r2SCAN+rVV10 gives a capacitor at V = 0 (film: wurtzite AlN (0001), both electrodes: TiN (111) with Ti termination) (8 cation planes thick, rock-salt TiN strained to fit the film, abrupt single-domain model, with 1/3 N removed for each outermost cation at its top interface, polarized away from the top interface) (remark: not checked against measurements) a mid-film out-of-plane polarization as a fraction of the bulk value of 102 %.
r2SCAN+rVV10 predicts that a capacitor at V = 0 (film: wurtzite Ga₀.₆₇Sc₀.₃₃N (0001), both electrodes: HfN (111) with N termination) (film thickness 8 cation planes, less abundant cation ordered in zigzag chains, rock-salt-structured HfN strained in-plane to match the film, atomically sharp interfaces, single-domain state) (remark: not checked against measurements; an electrode reconstructed) has a mid-film out-of-plane polarization as a fraction of the bulk value of 94 %.
r2SCAN+rVV10 gives a shorted capacitor of wurtzite Al0.67Sc0.33N (0001) between Ti-ended TiN(111) electrodes (8 cation planes thick, ordered alloy with zigzag chains of the rarer cation, rock-salt TiN strained to fit the film, abrupt single-domain model, with Pt in place of the metal of the electrode's first plane at its top interface, polarized toward the top interface) (remark: not checked against measurements; the electrode is strained by up to 5.6%; an electrode reconstructed) a mid-film out-of-plane polarization as a fraction of the bulk value of 108 %.
r2SCAN+rVV10 predicts that a shorted capacitor of wurtzite Al0.86Sc0.14N (0001) between Ta(111) electrodes (8 cation planes thick, ordered alloy with zigzag chains of the rarer cation, bcc Ta strained to fit the film, abrupt single-domain model) (remark: not checked against measurements; an electrode reconstructed) has a mid-film out-of-plane polarization as a fraction of the bulk value of 98 %.